Computed values

LDA gives GeSi2 in P3m1 (+2% uniaxial strain along [0001], other dimensions held) a direction-averaged hole mass m<sub>h</sub> (harmonic mean) of 0.178 m0, a total energy per atom referenced to zero strain of 4.723 meV/atom and a longitudinal stress in uniaxial tension (+) or compression (−) of 3.685 GPa.
PBE gives cubic NbTl<sub>6</sub>AsSe<sub>8</sub> in P-43m, #215 ((001) biaxial strain, ε = -2%) a direction-averaged hole mass m<sub>h</sub> (harmonic mean) of 0.901 m0, a total energy per atom referenced to zero strain of 3.312 meV/atom and a ⟨σ<sub>∥</sub>⟩ (tension positive) of -0.804 GPa.
RPBE gives trigonal Zn<sub>3</sub>Mg<sub>3</sub>SSe<sub>5</sub> in P3m1, #156 (keeping the Cd<sub>3</sub>Zn<sub>3</sub>SSe<sub>5</sub> lattice) a direction-averaged hole mass m<sub>h</sub> (harmonic mean) of 0.436 m0.
PBE gives tetragonal AlScLa<sub>2</sub>O<sub>6</sub> in I4/m, #87 ((001) biaxial strain, ε = +0.8%) a direction-averaged hole mass m<sub>h</sub> (harmonic mean) of 1.082 m0.
PBEsol gives orthorhombic Si<sub>2</sub>CO<sub>6</sub> in C222, #21 (remark: doubtful) a direction-averaged hole mass m<sub>h</sub> (harmonic mean) of 2.431 m0.
r2SCAN gives a nanosheet of GaInS<sub>2</sub> (remark: doubtful) a direction-averaged hole mass m<sub>h</sub> (harmonic mean) of 3.535 m0.
r2SCAN+rVV10 gives orthorhombic zirconium dioxide (ZrO<sub>2</sub>) in Pca2<sub>1</sub>, #29 ((001) biaxial strain, ε = -1%) a direction-averaged hole mass m<sub>h</sub> (harmonic mean) of 2.071 m0.
LDA gives orthorhombic Hf<sub>2</sub>LaKO<sub>6</sub> in Pmm2, #25 (remark: doubtful) a direction-averaged hole mass m<sub>h</sub> (harmonic mean) of 1.681 m0.
PBE gives ScGe2TaO6 in P4/mmm a direction-averaged hole mass m<sub>h</sub> (harmonic mean) of 1.726 m0.
LDA gives orthorhombic AlB<sub>3</sub>N<sub>4</sub> in Amm2, #38 (remark: doubtful) a direction-averaged hole mass m<sub>h</sub> (harmonic mean) of 1.337 m0.
GLLB-SC predicts that monoclinic TiHf<sub>3</sub>S<sub>8</sub> in P2/m, #10 ((001) biaxial strain, ε = +1.5%) has a direction-averaged hole mass m<sub>h</sub> (harmonic mean) of 0.678 m0.
PBE gives trigonal Al<sub>2</sub>YScO<sub>6</sub> in P-3m1, #164 a direction-averaged hole mass m<sub>h</sub> (harmonic mean) of 1.200 m0.
PBE+D3(BJ) predicts that monoclinic Mg<sub>2</sub>GeSiO<sub>6</sub> in Cc, #9 (strained +3% in shear between [100] and [010]) has a direction-averaged hole mass m<sub>h</sub> (harmonic mean) of 3.836 m0.
PBE predicts that a sheet of GeSe (+1.6% biaxial strain in its plane) has a direction-averaged hole mass m<sub>h</sub> (harmonic mean) of 0.167 m0.
PBEsol predicts that tetragonal GaScP<sub>2</sub>O<sub>8</sub> in P-4, #81 (remark: doubtful) has a direction-averaged hole mass m<sub>h</sub> (harmonic mean) of 5.691 m0.
r2SCAN+D3(BJ)-ATM gives monoclinic Sn<sub>2</sub>CdO<sub>3</sub> in C2/m, #12 (under uniaxial strain of -2.4% in the [010] direction) a direction-averaged hole mass m<sub>h</sub> (harmonic mean) of 1.479 m0, a total energy per atom referenced to zero strain of 5.095 meV/atom and a longitudinal stress in uniaxial tension (+) or compression (−) of -3.920 GPa.
WC predicts that tetragonal GaInP<sub>2</sub> in P-4m2, #115 (keeping the InAlP<sub>2</sub> lattice) has a direction-averaged hole mass m<sub>h</sub> (harmonic mean) of 0.158 m0.
PBE gives trigonal Lu<sub>3</sub>LaO<sub>6</sub> in P3m1, #156 a direction-averaged hole mass m<sub>h</sub> (harmonic mean) of 1.256 m0.
LDA gives MoSeTe in P-6m2 a direction-averaged hole mass m<sub>h</sub> (harmonic mean) of 0.723 m0, a Voigt–Reuss–Hill shear modulus of 38.77 GPa, an E<sub>Hill</sub> of 92.61 GPa, a second-order elastic constant C<sub>11</sub> of 168.4 GPa and a second-order elastic constant C<sub>12</sub> of 39.17 GPa.
LDA gives trigonal Zn<sub>2</sub>CdMgO<sub>4</sub> in P3m1, #156 ((0001) biaxial strain, ε = -1.5%) (remark: doubtful: the gap is so narrow that the bands may be inverted) a direction-averaged hole mass m<sub>h</sub> (harmonic mean) of 0.358 m0.
LDA (VWN) predicts that tetragonal Al<sub>2</sub>GaP<sub>3</sub> in I-4m2, #119 has a direction-averaged hole mass m<sub>h</sub> (harmonic mean) of 0.291 m0.
PBE+D3 gives tetragonal GeSiC<sub>2</sub> in P-4m2, #115 ((001) in-plane biaxial strain of -2.25%, no out-of-plane cell relaxation) a direction-averaged hole mass m<sub>h</sub> (harmonic mean) of 0.432 m0.
LDA gives rutile titanium dioxide a direction-averaged hole mass m<sub>h</sub> (harmonic mean) of 2.723 m0. As measured, TiO2 (anatase, I41/amd) has a hole mass of 0.8 m_e (298 K).
GLLB-SC predicts that β-lithium gallate (under uniaxial strain of -1.5% in the [010] direction) has a direction-averaged hole mass m<sub>h</sub> (harmonic mean) of 1.241 m0.
optB88-vdW gives orthorhombic Al<sub>2</sub>AsPO<sub>8</sub> in P222, #16 ((100) in-plane biaxial strain of -2.4%, no out-of-plane cell relaxation) (remark: doubtful) a direction-averaged hole mass m<sub>h</sub> (harmonic mean) of 4.410 m0.
PBE gives rhombohedral InScO<sub>3</sub> in R32, #155 (remark: doubtful) a direction-averaged hole mass m<sub>h</sub> (harmonic mean) of 1.452 m0.
rev-vdW-DF2 gives trigonal Zn<sub>2</sub>MgO<sub>3</sub> in P3m1, #156 (at 4 gigapascals) a direction-averaged hole mass m<sub>h</sub> (harmonic mean) of 0.629 m0.
PBEsol predicts that NaLaHf2O6 in Amm2 (at 2 GPa) has a direction-averaged hole mass m<sub>h</sub> (harmonic mean) of 1.401 m0.
PBE+U predicts that tetragonal Ti<sub>2</sub>PbSrO<sub>6</sub> in I-42m, #121 (remark: doubtful) has a direction-averaged hole mass m<sub>h</sub> (harmonic mean) of 1.983 m0.
PBE+D3(BJ) predicts that monoclinic Sn<sub>2</sub>GeSiO<sub>8</sub> in Pm, #6 ((001) biaxial strain, ε = +1.5%) has a direction-averaged hole mass m<sub>h</sub> (harmonic mean) of 1.696 m0, a total energy per atom referenced to zero strain of 3.930 meV/atom and a ⟨σ<sub>∥</sub>⟩ (tension positive) of 3.946 GPa.
LDA gives gallium nitride (GaN) a direction-averaged hole mass m<sub>h</sub> (harmonic mean) of 0.419 m0. In the lab, it shows a hole mass of 0.8 m_e (wurtzite).
r2SCAN gives monoclinic ZnMgGe<sub>2</sub>O<sub>4</sub> in Cm, #8 a direction-averaged hole mass m<sub>h</sub> (harmonic mean) of 0.762 m0 and a total energy minus that of the Pm configuration in which 50% of pairs are unlike of -1.415 meV/atom.